{"compound": "Zr2AuC (001)", "space_group": "#63", "system": "7.0 Å film", "method": "r2SCAN", "surface energy [J/m²]": 1.72}
{"compound": "In5AlAs4Sb2", "space_group": "#1", "system": "tin substitutional on antimony (Sn_Sb) (next to 1 Al and 3 In), 1 in 4", "method": "HSE06", "calculated gap between filled and empty levels [eV]": 0.000}
{"compound": "Tl2AlF5", "space_group": "#63", "system": "zinc substitutional on thallium (Zn_Tl), 1 in 8", "method": "HSE06", "calculated widest gap near the Fermi level [eV]": 2.844, "calculated gap between filled and empty levels [eV]": 1.809, "net spin moment of the cell [μB]": 1, "largest spin moment on one atom [μB]": 0.221}
{"compound": "LaPt6Ge3Si", "space_group": "#187", "system": "aluminum substitutional on platinum (Al_Pt) (11-fold site), 1 in 18", "method": "PBEsol", "substitution energy [eV]": 0.81}
{"compound": "Ti2Rh", "space_group": "#139", "system": "ruthenium substitutional on rhodium (Ru_Rh), 1 in 9", "method": "HSE06", "remark": "doubtful", "substitution energy [eV]": 0.26}
{"compound": "SrCaSeS3", "space_group": "#39", "method": "mBEEF", "formation energy [eV per atom]": -1.50}
{"compound": "Ca3TaN3 (001)", "space_group": "#63", "system": "12.7 Å film", "method": "HSE06", "mean distance to the nearest neighbour [Å]": 2.150, "distance between the film's outermost nuclei [Å]": 10.44, "shortest distance between two atoms [Å]": 1.926}
{"compound": "Ti3RhZn2", "space_group": "P4mm", "system": "Li substituting for Zn (next to 1 Rh, 9 Ti and 4 Zn), 1 in 8", "method": "HSE06", "substitution energy [eV]": 1.17}
{"compound": "Hf3RuPd2 (110)", "space_group": "#123", "system": "4.5 Å film", "method": "r2SCAN", "density of states within about 0.2 eV of the Fermi level [states/eV per atom]": 0.739}
{"compound": "silver gallium oxide", "space_group": "#33", "system": "lead substitutional on gallium (Pb_Ga), 1 in 8", "method": "r2SCAN+rVV10", "substitution energy [eV]": 3.48}
{"compound": "CaAu2GaGe", "space_group": "#129", "system": "neutral germanium vacancy (V_Ge), 30-atom cell, from the pure elements", "method": "PET-OMat-S (machine-learned potential)", "formation energy [eV]": 0.93}
{"compound": "Mg4Rh5Ge", "space_group": "#123", "method": "BLYP", "density of states within about 0.2 eV of the Fermi level [states/eV per atom]": 0.423}
{"compound": "Ba5InSi2", "space_group": "#140", "method": "HSEsol", "density of states within about 0.4 eV of the Fermi level [states/eV per atom]": 0.699}
{"compound": "BaAuSn", "space_group": "P63/mmc", "system": "(11-20) surface, 4.7 Å film", "method": "HSE06", "density of states within about 0.2 eV of the Fermi level [states/eV per atom]": 0.928}
{"compound": "stannite Cu2HgSnSe4", "space_group": "I-42m", "system": "Pt substituting for Cu, 1 in 8", "method": "HSE06", "substitution energy [eV]": 1.72}
{"compound": "ZrNbSe4", "space_group": "#10", "system": "two-dimensional (2D) nanosheet, 1 layer", "method": "r2SCAN+D3(BJ)", "mean distance to the nearest neighbour [Å]": 2.628, "height between the outermost atoms [Å]": 3.245, "lattice constant a [Å]": 3.631, "lattice constant b [Å]": 6.312}
{"compound": "Hf3Sc3Mn2Ru4", "space_group": "#139", "method": "r2SCAN", "magnetic moment [μB per atom]": 0.40}
{"compound": "potassium trichloride", "space_group": "#2", "system": "sulfur substitutional on chlorine (S_Cl) (4-fold site), 1 in 24", "method": "PBEsol", "net spin moment of the cell [μB]": 1, "largest spin moment on one atom [μB]": 0.418}
{"compound": "CsSrF3", "space_group": "Pm-3m", "system": "K substituting for Sr, 1 in 8", "method": "PBEsol", "substitution energy [eV]": 6.85}
{"compound": "molybdenum diarsenide", "space_group": "#12", "method": "TASK", "density of states within about 0.2 eV of the Fermi level [states/eV per atom]": 0.303}
{"compound": "Co5Ga6 (001)", "space_group": "#71", "system": "6.0 Å film", "method": "r2SCAN", "work function [eV]": 4.76}
{"compound": "YCuMnGe2", "space_group": "#119", "method": "HSE06", "density of states within about 0.4 eV of the Fermi level [states/eV per atom]": 0.287, "spin polarisation near the Fermi level [%]": -36.05, "largest spin moment on one atom [μB]": 3.997}
{"compound": "Ti2NbAl3 (10-10)", "space_group": "#164", "system": "7.8 Å film", "method": "optB88-vdW", "remark": "doubtful: it includes the strain energy of another functional's geometry", "surface energy [J/m²]": 1.94}
{"compound": "PdCoNiRhO6", "space_group": "#146", "method": "PET-OMat-S (machine-learned potential)", "bulk modulus [GPa]": 180}
{"compound": "Mg3Hf2ZrN6", "space_group": "#12", "method": "PBEsol", "elastic Debye temperature [K]": 632.2}
{"compound": "Pt3Pd", "space_group": "#194", "method": "PBEsol", "elastic constant C33 [GPa]": 374.8, "elastic constant C44 [GPa]": 30.80, "Poisson's ratio (Hill average)": 0.392, "longitudinal speed of sound in a polycrystal [km/s]": 4.250, "transverse speed of sound in a polycrystal [km/s]": 1.794, "elastic Debye temperature [K]": 245.1}
{"compound": "Sr2Sb2O4BrCl", "space_group": "Pm", "method": "HSE06", "formation energy [eV per atom]": -2.11}
{"compound": "BeCu2SiSe4", "space_group": "#121", "system": "sulfur substitutional on selenium (S_Se), 1 in 16", "method": "DD-RSH-CAM", "calculated widest gap near the Fermi level [eV]": 2.086, "calculated gap between filled and empty levels [eV]": 2.086}
{"compound": "CsRbZn2P2 (11-20)", "space_group": "#164", "system": "10.2 Å film", "method": "r2SCAN", "ionization energy [eV]": 3.44}
{"compound": "NbPdSi", "space_group": "Pnma", "method": "optB86b-vdW", "density of states within about 0.4 eV of the Fermi level [states/eV per atom]": 0.570}
{"compound": "HfMoN2 (100)", "space_group": "#62", "system": "10.9 Å film", "method": "r2SCAN", "work function [eV]": 4.44}
{"compound": "LiCaAs", "system": "slab cut parallel to the (001) plane, about 8 Å thick, with Ba for the outermost Ca", "method": "SOGGA", "electron affinity [eV]": 1.36}